At the r²SCAN with semicore states level, a Ga atom (bonded to 4 O at 1.83 to 1.89 Å) in amorphous In-Ga-Zn oxide (In:Ga:Zn = 1:2:1) (defect-free, quenched sample 7) (remark: such values missed their lab check; a learned potential made the glass) shows a ⁷¹Ga quadrupolar coupling constant C_Q of 9.9 MHz. At the HSE06 on r²SCAN geometries level, a Ga atom (bonded to 4 O; 2.93 Å from the defect) at an O vacancy (charge +2; the missing O was bonded to 1 Ga and 2 Zn; nearest metals Ga at 2.3 Å, Zn at 2.4 Å, Zn at 2.9 Å, Ga at 2.9 Å and Ga at 3.1 Å) in amorphous oxide of Ga and Zn in the atomic ratio 1:1 (remark: such values missed their lab check; a learned potential made the glass) shows a ⁷¹Ga quadrupolar coupling constant C_Q of 6.3 MHz. According to HSE06 on r²SCAN geometries, a Ga atom (bonded to 4 O; 3.59 Å from the defect) at interstitial H (charge -1; as a hydroxyl; nearest metals Ga at 2.5 Å, Ga at 2.5 Å, Ga at 2.6 Å, Ga at 2.6 Å and Ga at 2.9 Å) in amorphous oxide of In and Ga in the atomic ratio 1:5 (remark: such values missed their lab check; a learned potential made the glass; metals trap two of the electrons, and in HSE06 such forms are almost never as stable as charge +1; includes a lasting rearrangement of the glass) has a ⁷¹Ga quadrupolar coupling constant C_Q of -20.4 MHz. According to LAK on r²SCAN geometries, a Ga atom (bonded to 4 O; 2.77 Å from the defect) at interstitial H (charge +1; as a hydroxyl; nearest metals Ga at 2.5 Å, Ga at 2.6 Å, Ga at 2.8 Å, Ga at 2.9 Å and In at 3.1 Å) in amorphous In-Ga oxide (In:Ga = 1:2) (remark: such values missed their lab check; a learned potential made the glass; includes a lasting rearrangement of the glass; the sign means little, as η is near 1) has a ⁷¹Ga quadrupolar coupling constant C_Q of 17.8 MHz. At the HSE06 on r²SCAN geometries level, a Ga atom (bonded to 4 O; 3.06 Å from the defect) at interstitial H (charge -1; as a hydroxyl; nearest metals Zn at 2.2 Å, Zn at 2.5 Å, Ga at 2.5 Å, Ga at 2.7 Å and Ga at 2.7 Å) in amorphous oxide of Ga and Zn in the atomic ratio 2:1 (remark: such values missed their lab check; a learned potential made the glass; the structure isn't a minimum in HSE06; metals trap two of the electrons; includes a lasting rearrangement of the glass) shows a ⁷¹Ga quadrupolar coupling constant C_Q of 16.3 MHz. At the LAK on r²SCAN geometries level, a Ga atom (bonded to 4 O; 3.08 Å from the defect) at an O vacancy holding one H (charge -1; as H on metal; the missing O was bonded to 1 In, 2 Ga and 1 Zn; nearest metals In at 1.6 Å, Ga at 2.0 Å, Ga at 2.1 Å, Zn at 2.7 Å and Ga at 3.5 Å) in a-In–Ga–Zn–O with cation ratio In:Ga:Zn = 2:3:1 (remark: such values missed their lab check; a learned potential made the glass; it may ionize in a larger cell; metals trap two of the electrons, and in HSE06 such forms are almost never as stable as charge +1) shows a ⁷¹Ga quadrupolar coupling constant C_Q of -13.6 MHz. According to LAK on r²SCAN geometries, a Ga atom (bonded to 4 O; 3.82 Å from the defect) at an O vacancy holding two H (charge +2; as one H on metal and a hydroxyl; the missing O was bonded to 3 Ga; nearest metals Ga at 1.8 Å, Ga at 1.8 Å, Ga at 2.5 Å, Ga at 3.3 Å and Ga at 3.4 Å) in amorphous oxide of Ga and Zn in the atomic ratio 5:1 (remark: such values missed their lab check; a learned potential made the glass) has a ⁷¹Ga quadrupolar coupling constant C_Q of -20.9 MHz. At the HSE06 on r²SCAN geometries level, a Ga atom (neighbours O at 1.85, 1.88 and 1.88 Å; H at 1.66 Å; nearest metal Ga at 2.97 Å; 1.66 Å from the defect) at an O vacancy holding two H (charge 0; as two H on metals; the missing O was bonded to 3 Ga; nearest metals Ga at 1.8 Å, Ga at 1.9 Å, Ga at 2.0 Å, Ga at 2.8 Å and Ga at 3.2 Å) in a-Ga2O3 (remark: such values missed their lab check; a learned potential made the glass) shows a ⁷¹Ga quadrupolar coupling constant C_Q of -14.1 MHz and an asymmetry parameter of the nuclear quadrupole interaction of 0.64.